Computed values

| formula | space group | case | functional | remark | hole effective mass (harmonic mean over directions) [m_e] |
|---|---|---|---|---|---|
| SnGe7S2Se6 | Pm | -1.6% biaxial strain in the (001) plane | DFT (PBEsol) | doubtful: the gap is so narrow that the bands may be inverted | 0.438 |
| scheelite-type sodium perrhenate | - | (001) plane strained biaxially by +3.6% | r²SCAN+rVV10 | doubtful | 3.146 |
| Al4PAs3 | #215 | - | r2SCAN meta-GGA | - | 0.288 |
| boron nitride | #42 | - | LDA (VWN) | - | 0.901 |